Simulation summary

The reaction [C4H10Si]H* + MoCl5 → [C4H10Si]MoCl4* + HCl at a full inhibitor layer of butylsilane (bound by SiH3(nBu) → SiC4H11* + ½ H2; 5.6 per nm²), less one molecule per cell, on bare TiN(100) slab (1.78 nm² cell, gas at 10 Pa) was studied in transition-state theory on optB88-vdW//r2SCAN+rVV10 (remark: not checked against measurements; a lower path may exist; from a constrained structure, not a true saddle; other bonds change too; the adsorbed precursor is ionized, so this holds only at about one per cell; the true top may be higher; with estimated vibrations), where its log10 of the net turnover frequency in s⁻¹ at 250 °C, neglecting competing reactions equals -23.5, its log10 of the net turnover frequency in s⁻¹ at 400 °C, neglecting competing reactions equals -18.8 and its log10 of the net turnover frequency in s⁻¹ at 550 °C, neglecting competing reactions equals -15.8.
The reaction [C2H6N]* + Ru(EtCp)2 → EtCp* + [C2H6N]Ru(EtCp) (Ru(EtCp)2 = bis(ethylcyclopentadienyl)ruthenium) at a full inhibitor layer of (dimethylamino)trimethylsilane (bound by SiMe3(NMe2) → SiC3H9* + C2H6N*; 1.2 per nm²) on W(110)-(2×1)-O (0.5 ML, threefold hollow sites) (1.70 nm² cell, gas at 10 Pa) was studied in transition-state theory on r2SCAN+rVV10 (remark: not checked against measurements; an inhibitor lifts off the surface, over an unknown barrier; from a constrained structure, not a true saddle; the final products' energy is unknown; with estimated vibrations), where its log10 of the net turnover frequency in s⁻¹ at 150 °C, neglecting competing reactions equals -35.8, its log10 of the net turnover frequency in s⁻¹ at 250 °C, neglecting competing reactions equals -29.2 and its log10 of the net turnover frequency in s⁻¹ at 350 °C, neglecting competing reactions equals -24.6.
The reaction F* + Hf(MeCp)2Me(OMe) → OMe* + Hf(MeCp)2MeF (Hf(MeCp)2Me(OMe) = methoxo(methyl)bis(methylcyclopentadienyl)hafnium) on amorphous SiO2 slab terminated by 4.1 F per nm² (1.45 nm² cell, gas at 10 Pa) was studied in transition-state theory on optB88-vdW//r2SCAN+rVV10 (remark: r2SCAN+rVV10 missed its lab check on sticking probabilities; a higher saddle may lie on the way; an unconfirmed saddle; from a constrained structure, not a true saddle; one patch of a glass that a learned potential made; the adsorbed molecule has a nearly broken bond; the slab has a lower form), where its log10 of the net turnover frequency in s⁻¹ at 150 °C, neglecting competing reactions equals -1.4, its log10 of the net turnover frequency in s⁻¹ at 250 °C, neglecting competing reactions equals -2.1, its log10 of the net turnover frequency in s⁻¹ at 350 °C, neglecting competing reactions equals -2.5 and its log10 of the net turnover frequency in s⁻¹ at 450 °C, neglecting competing reactions equals -2.7.
The reaction O-H* + HfCp(OMe)3 → O-Hf(OMe)3* + CpH (HfCp(OMe)3 = (cyclopentadienyl)trimethoxohafnium) at a full inhibitor layer of (dimethylamino)trimethylsilane (bound by SiMe3(NMe2) + H* → SiC3H9* + C2H7N; 2.5 per nm²) on a-HfO2 slab with 6.7 surface OH per nm² (1.19 nm² cell, gas at 10 Pa) was studied in transition-state theory on HSE06-D3(BJ)//r2SCAN+rVV10 (remark: not checked against measurements; one patch of a glass that a learned potential made; with estimated vibrations), where its log10 of the net turnover frequency in s⁻¹ at 150 °C, neglecting competing reactions equals -22.9, its log10 of the net turnover frequency in s⁻¹ at 250 °C, neglecting competing reactions equals -19.9 and its log10 of the net turnover frequency in s⁻¹ at 350 °C, neglecting competing reactions equals -17.9.
The reaction Cu(hfac)2 → Cu(hfac)* + hfac* (Cu(hfac)2 = bis(hexafluoroacetylacetonato)copper) at a full inhibitor layer of aniline (bound by aniline → C6H6N* + ½ H2; 1.9 per nm²), less one molecule per cell, on Ru (0001), bare (1.57 nm² cell, gas at 10 Pa) was studied in transition-state theory on rev-vdW-DF2//r2SCAN+rVV10 (remark: not checked against measurements; from a constrained structure, not a true saddle; with estimated vibrations), where its log10 of the net turnover frequency in s⁻¹ at 150 °C, neglecting competing reactions equals 4.1, its log10 of the net turnover frequency in s⁻¹ at 250 °C, neglecting competing reactions equals 4.0 and its log10 of the net turnover frequency in s⁻¹ at 350 °C, neglecting competing reactions equals 3.8.
The reaction MoO2Cl2 → MoO2Cl* + Cl* at a full inhibitor layer of octylphosphonic acid (bound by OctPO3H2 → PC8H18O3* + ½ H2; 5.9 per nm²) on Mo (110), bare (1.54 nm² cell, gas at 10 Pa) was studied in transition-state theory on optB88-vdW//r2SCAN+rVV10 (remark: not checked against measurements; from a constrained structure, not a true saddle; its electronic state is in doubt; the final products' energy is unknown; the inhibitors move aside, over an unknown barrier; the top may be a constrained point on the way into the layer; with estimated vibrations), where its log10 of the net turnover frequency in s⁻¹ at 250 °C, neglecting competing reactions equals -62.7, its log10 of the net turnover frequency in s⁻¹ at 400 °C, neglecting competing reactions equals -48.9 and its log10 of the net turnover frequency in s⁻¹ at 550 °C, neglecting competing reactions equals -40.1.
Within transition-state theory on optB88-vdW//r2SCAN+rVV10, the reaction O-[C3H9Si]* + WOCl4 → O-WOCl3* + [C3H9Si]Cl at a full inhibitor layer of (dimethylamino)trimethylsilane (bound by SiMe3(NMe2) + H* → SiC3H9* + C2H7N; 2.7 per nm²), less one molecule per cell, on a-Al2O3 slab with 7.2 surface OH per nm² (1.11 nm² cell, gas at 10 Pa) (remark: not checked against measurements; one patch of a glass that a learned potential made; the slab has a lower form; with estimated vibrations) is found to have a log10 of the net turnover frequency in s⁻¹ at 250 °C, neglecting competing reactions of -0.3, a log10 of the net turnover frequency in s⁻¹ at 400 °C, neglecting competing reactions of 0.0 and a log10 of the net turnover frequency in s⁻¹ at 550 °C, neglecting competing reactions of -0.1.
The reaction [C4H10O3Si]* + Ru(tmm)(CO)3 → [C4H10O3Si]Ru(tmm)(CO)2* + CO (Ru(tmm)(CO)3 = tricarbonyl(trimethylenemethane)ruthenium) at a full inhibitor layer of butyltrihydroxysilane (bound by Si(nBu)(OH)3 → SiC4H11O3* + ½ H2; 5.4 per nm²), less one molecule per cell, on bare Cu(111) (1.48 nm² cell, gas at 10 Pa) was studied in transition-state theory on optB88-vdW//r2SCAN+rVV10 (remark: not checked against measurements; a lower path may exist; from a constrained structure, not a true saddle; the final products' energy is unknown; the reference layer relaxed to a lower form; with estimated vibrations), where its log10 of the net turnover frequency in s⁻¹ at 150 °C, neglecting competing reactions equals -40.4, its log10 of the net turnover frequency in s⁻¹ at 250 °C, neglecting competing reactions equals -32.9 and its log10 of the net turnover frequency in s⁻¹ at 350 °C, neglecting competing reactions equals -27.7.
Within transition-state theory on ωB97M-V//r2SCAN+rVV10, the reaction Si-H* + HfCp(NMe2)3 → Si-Hf(C5H5)(NMe2)2* + HNMe2 (HfCp(NMe2)3 = (cyclopentadienyl)tris(dimethylamido)hafnium) on H-terminated 4H-SiC(0001) (one H per surface Si atom) (0.98 nm² cell, gas at 10 Pa) (remark: r2SCAN+rVV10 missed its lab check on sticking probabilities; from a constrained structure, not a true saddle; on the hexagonally stacked one of this polytype's two terraces; with estimated vibrations) is found to have a log10 of the net turnover frequency in s⁻¹ at 150 °C, neglecting competing reactions of -17.8, a log10 of the net turnover frequency in s⁻¹ at 250 °C, neglecting competing reactions of -15.2, a log10 of the net turnover frequency in s⁻¹ at 350 °C, neglecting competing reactions of -13.5 and a log10 of the net turnover frequency in s⁻¹ at 450 °C, neglecting competing reactions of -12.1.